Crystal  Space group  Case  Theory  Principal ¹⁴N hyperfine value (smallest in size) [MHz]  Principal ¹⁴N hyperfine value (middle in size) [MHz]  Principal ¹⁴N hyperfine value (largest in size) [MHz]  Core-polarization part of the isotropic ¹⁴N hyperfine coupling [MHz]
β-Si3N4  P63/m  C on Si's site next to C on Si's site, charge +1, spin 1/2, about Cs symmetry, nucleus: N with 1 C at 1.53 Å and 2 Si at 1.76 to 1.77 Å, 2.41 Å from the atom with the most spin, mean of 2 alike  HSE06  8.05  8.20  14.9  -1.81